crystal  system  theory  remark  ground-state Bader charge of C [e]  Bader atomic charge q(C) in the core-hole final state, hole charge counted [e]  adsorbate's uptake of Bader electrons in response to core ionisation (overstates the charge transfer)
bare a-Al$_2$O$_3$  C atom (in CH3; bonded to 3 H, and to Al of the surface) of reacted SiMe3(NMe2) (split into C4H12NSi (on Al and O) and CH3 (on Al)), coverage = 0.90/nm2  r2SCAN on r2SCAN+rVV10 geometries  one small patch, and a learned potential made the glass; other products may be lower  -0.70  -1.34  0.16